Simulation summary

* Al1 Fe2 Ho1 [P6₃/mmc]: Meep, on r2SCAN extinction ratio of the wire grid at 365 nm 23.2 dB, TM transmittance of the wire-grid polarizer at 365 nm 65 %
* Ti3SiN2 [P63/mmc]: Meep, on r2SCAN extinction ratio of the wire grid at 365 nm 20.7 dB, TM transmittance of the wire-grid polarizer at 365 nm 64 %
* La1 Mn2 P2 [I4/mmm]: Meep, on r2SCAN extinction ratio of the wire grid at 365 nm 26.8 dB, TM transmittance of the wire-grid polarizer at 365 nm 65 %
* N2 Y3 [R3̄m]: Meep, on r2SCAN+rVV10 extinction ratio of the wire grid at 365 nm 10.2 dB, TM transmittance of the wire-grid polarizer at 365 nm 73 %
* B2 Fe5 [C2/c], gap: HSE06, wavelength: 365, period: 100, width: 30, height: 150: Meep, on r2SCAN extinction ratio of the wire grid at 365 nm 28.2 dB, TM transmittance of the wire-grid polarizer at 365 nm 66 %
* Sb1 Sc5 Se4 [R3̄m]: Meep, on r2SCAN extinction ratio of the wire grid at 365 nm 11.6 dB, TM transmittance of the wire-grid polarizer at 365 nm 70 %
* Hf3 N4 Sc1 [Pm3̄m]: Meep, on r2SCAN extinction ratio of the wire grid at 365 nm 3.0 dB, TM transmittance of the wire-grid polarizer at 365 nm 66 %
* Ca1 In3 La2 [P3̄m1]: Meep, on r2SCAN extinction ratio of the wire grid at 365 nm 19.8 dB, TM transmittance of the wire-grid polarizer at 365 nm 64 %